Computed values

PtPdCdIn (space group Pmmm) by optB86b-vdW → electronic DOS in a window of about ±0.2 eV centered on the Fermi energy 0.399 states/eV per atom
Hf4Ir (space group Ibam) by BLYP → electronic DOS in a window of about ±0.2 eV centered on the Fermi energy 1.193 states/eV per atom
MoRu3 (space group Pmm2, #25), ε_[010] = -1%, uniaxial by TASK → electronic DOS in a window of about ±0.2 eV centered on the Fermi energy 0.840 states/eV per atom, average band velocity magnitude at EF 4.948 10⁵ m/s
YSc2Pd3 (space group P4/mmm, #123) by DFT-LDA → electronic DOS in a window of about ±0.2 eV centered on the Fermi energy 0.693 states/eV per atom
Ta2GaSe2 (space group R-3m, #166), +0.75% (0001) biaxial strain by OFR2 → electronic DOS in a window of about ±0.2 eV centered on the Fermi energy 0.449 states/eV per atom
AgF2 (silver(II) fluoride) (space group Cmce, #64) by DFT (r2SCAN) (remark: doubtful: a missing or small moment may come from starting with too little spin, or none) → electronic DOS in a window of about ±0.2 eV centered on the Fermi energy 0.547 states/eV per atom
WSbBi (space group I4/mmm, #139), ε_[001] = +1.6%, uniaxial by r2SCAN+rVV10 → electronic DOS in a window of about ±0.2 eV centered on the Fermi energy 0.393 states/eV per atom, total energy per atom referenced to zero strain 0.866 meV/atom, applied uniaxial stress (σ > 0 for tension) 0.854 GPa
NbRh8 (space group I4/mmm, #139) by DFT-LDA → electronic DOS in a window of about ±0.2 eV centered on the Fermi energy 1.155 states/eV per atom
Zr3Te2 (space group I4/mmm) by r2SCAN+rVV10 → electronic DOS in a window of about ±0.2 eV centered on the Fermi energy 0.420 states/eV per atom
Mg4Pt2GaSn (space group P-6m2, #187), ε_[1-100] = +0.5%, uniaxial by DFT (r2SCAN) → electronic DOS in a window of about ±0.2 eV centered on the Fermi energy 0.165 states/eV per atom, total energy per atom referenced to zero strain 0.174 meV/atom, applied uniaxial stress (σ > 0 for tension) 0.566 GPa
ZnPbTe2 (space group P4/mmm) by optB88-vdW → electronic DOS in a window of about ±0.2 eV centered on the Fermi energy 0.311 states/eV per atom, average band velocity magnitude at EF 4.869 10⁵ m/s, G_VRH 22.66 GPa, E_Hill 58.59 GPa, second-order elastic constant C11 79.23 GPa, second-order elastic constant C12 47.44 GPa
MnCo2Sn (space group Fm-3m) by hybrid DFT (HSE06) → electronic DOS in a window of about ±0.2 eV centered on the Fermi energy 0.562 states/eV per atom, spin polarisation of the electronic states near the Fermi level -49.77 %, maximum atom-resolved spin moment 3.799 Bohr magnetons; vs experiment: ordered moment = 3.6 μB (L2_1, for Mn)
NbS (niobium monosulfide) (space group P-6m2, #187), ε_[1-100] = +0.75%, uniaxial by DFT (PBEsol) → electronic DOS in a window of about ±0.2 eV centered on the Fermi energy 0.598 states/eV per atom, average band velocity magnitude at EF 5.817 10⁵ m/s, total energy per atom referenced to zero strain 0.669 meV/atom, applied uniaxial stress (σ > 0 for tension) 1.769 GPa
MgZrPt (space group P-62m, #189) by DFT-LDA → electronic DOS in a window of about ±0.2 eV centered on the Fermi energy 0.733 states/eV per atom
CoPdS2 (space group P-6m2, #187) by OFR2 → electronic DOS in a window of about ±0.2 eV centered on the Fermi energy 0.680 states/eV per atom, average band velocity magnitude at EF 3.341 10⁵ m/s
HfTaSnSe6 (space group Cm, #8), P = 4.5 GPa by HSE06+D3(BJ) → electronic DOS in a window of about ±0.2 eV centered on the Fermi energy 0.148 states/eV per atom